DFT results

compound	space group	case	functional	density of electronic states g(E) within roughly 0.4 eV on either side of the Fermi level [states/eV per atom]
WMo3C2	P2	neutral Mo vacancy (site 1 of 3), supercell of 24 atoms	DFT (r2SCAN)	0.496
LaIrAl	Pnma	-	r²SCAN+SOC	0.567
ZrTiTa2Si8	Pmm2	Hf at the Ta position (site 2 of 2), site fraction 1/8	DFT-PBEsol	0.396
Au2CuSn4	C2/m	-	hybrid DFT (HSE06)	0.325